1. TaCo₂B₂ (space group No. 139), -2.25% (110) biaxial strain, out-of-plane dimension fixed: DFT (r2SCAN) electronic density of states near the Fermi level (within about 0.2 eV) 0.458 states/eV per atom, strain energy Es 25.19 meV per atom, average of the two in-plane principal stresses (tension taken as positive) -20.05 GPa
2. MgCu2Zn (space group P4/mmm): r2SCAN+SOC (remark: doubtful) Fermi velocity averaged over the Fermi surface 12.17 10⁵ m/s
3. ZrIrCuZn (space group I-4m2): PET-OMat-S (machine-learned potential) ΔEf -0.41 eV per atom
4. AgNiZn₂ (space group No. 123), in the RhNiZn₂ lattice: SOGGA net magnetic moment μ 0.00 μB/atom
5. Co₂C (space group No. 58): MACE-MPA-0 (machine-learned potential) lowest q = 0 optical phonon frequency ν_opt (minus sign if imaginary) 89.69 1/cm
6. MgHfN₂ (space group No. 141), ε_[100] = +2.4%, uniaxial: DFT (r2SCAN) lattice parameter c 9.052 Å, crystal density 8.562 g cm⁻³, ⟨dNN⟩ 2.180 Å, shortest Hf–neighbor distance in the first coordination shell 2.171 Å, longest Hf bond length in the first coordination shell 2.257 Å, mean transverse normal strain -0.602 %
7. Mn₂P (space group No. 140), under +1.2% shear between [001] and [110]: PET-OMAD-S (machine-learned potential) lowest q = 0 optical phonon frequency ν_opt (minus sign if imaginary) 198.7 1/cm
8. GaAl₅P₆ (space group No. 21): hybrid DFT (HSE06) computed electronic band gap 2.31 eV
9. HfSSe (space group No. 156), -2.4% (0001) biaxial strain, out-of-plane dimension fixed: r2SCAN+D3(BJ) lowest q = 0 optical phonon frequency ν_opt (minus sign if imaginary) 20.15 1/cm
10. Sb₂ScAlO₆ (space group No. 160): hybrid DFT (HSE06) computed electronic band gap 4.42 eV
11. fcc Ir (space group Fm-3m), -0.75% uniaxial strain along [111]: DFT (LDA) basal-plane ρλ 3.641 10⁻¹⁶ Ω m², product of resistivity and electron mean free path along the c direction 3.742 10⁻¹⁶ Ω m², strain energy Es 1.698 meV per atom, tension-positive uniaxial stress -5.120 GPa
12. Zr₂As (space group No. 139): DFT (r2SCAN) average volume per atom 19.7 Å³/atom
13. Ir₄Ni (space group No. 71): hybrid DFT (HSE06) (remark: without LO-TO splitting) highest optical phonon frequency at Γ 236 1/cm
14. Gd₂Mn₂Si₅Ge (space group No. 38): hybrid DFT (HSE06) (remark: doubtful) ΔEf -0.17 eV per atom
15. YCu₂Sn (space group No. 225): DFT (PBEsol) (remark: without LO-TO splitting) highest optical phonon frequency at Γ 188 1/cm
16. Sc₆Al₂NO (space group No. 225): HSEsol Poisson's ratio (Hill) 0.188, longitudinal sound velocity vl (polycrystalline) 8.261 km s⁻¹, polycrystalline transverse sound velocity 5.119 km s⁻¹, ΘD (elastic) 660.9 K